Simulation summary

1. lattice diffusion of Cl in Ir: r²SCAN+rVV10 (remark: the same calculation in r2SCAN missed its lab check) energy of the substitutional Cl above the most stable state of Cl there 0.03 eV, energy of the pair of substitutional Cl and a vacancy on Ir sites above the most stable state of Cl there 0.00 eV
2. chlorine migration along a Σ5 [001](310) symmetric tilt grain boundary of bcc-W: DFT (PBEsol) (remark: the same calculation in r2SCAN missed its lab check) energy of the substitutional Cl above the most stable state of Cl there 0.00 eV, energy of the Cl interstitial or interstitialcy above the most stable state of Cl there 0.13 eV
3. Cl diffusion along the Σ17 (410)[001] symmetric tilt grain boundary in fcc Cu: r2SCAN meta-GGA (remark: this method missed its lab check) energy of the substitutional Cl above the most stable state of Cl there 0.32 eV, energy of the pair of substitutional Cl and a vacancy on Cu sites above the most stable state of Cl there 0.00 eV, energy of the Cl interstitial or interstitialcy above the most stable state of Cl there 0.55 eV